Computed values

Within r²SCAN+rVV10, a freestanding (110)-oriented monoclinic Hf$_{0.5}$Zr$_{0.5}$O$_2$ (P21/c) thin film with a thickness of 8 cation layers (alternating planes of hafnium and zirconium, subjected to a biaxial strain of -1.5%, pristine surfaces) (remark: not checked against measurements) is found to have a σ$_{xx}$ of the identically strained bulk (x ∥ 5.19 Å in-plane lattice vector, tensile > 0) of -3.69 GPa, a yy component of the bulk stress tensor at equal strain (x along the 5.19 Å cell vector, z along the film normal, positive for tension) of -6.86 GPa, a bulk shear stress magnitude τ at the same strain (in-plane, along the 5.19 Å cell edge) of 0.29 GPa, an in-plane surface stress τ in the direction of the 5.19 Å cell vector (positive in tension) of -3.47 N/m, an in-plane surface stress normal to the 5.19 Å lattice vector (positive = tensile) of 1.28 N/m and a shear surface stress abs(f$_{12}$) (axis 1 along the 5.19 Å lattice vector) of 0.42 N/m.